First-principles data

InGaZnO4 with an amorphous structure, Zn atom (neighbours O at 1.90, 1.97 and 2.03 Å; H at 1.78 Å; nearest metal Zn at 3.01 Å; 1.78 Å from the defect) at an O vacancy holding two H (charge +2; as one H on metal and a hydroxyl; the missing O was bonded to 3 In and 1 Zn; nearest metals In at 1.8 Å, Zn at 2.0 Å, In at 2.4 Å, In at 2.6 Å and Ga at 3.5 Å) by DFT-r2SCAN (remark: such values missed their lab check; a learned potential made the glass; includes a lasting rearrangement of the glass) => zinc-67 quadrupolar coupling C_Q -26.0 MHz, asymmetry parameter of the nuclear quadrupole interaction 0.64